Calculated properties

formula; symmetry; functional; Zn₂SnGeN₄–Zn₂SiGeN₄ mixing energy (Pc endmembers as reference) [meV atom⁻¹]
Zn₄SnSiGe₂N₈; P1; PBE+D3(BJ); -1.264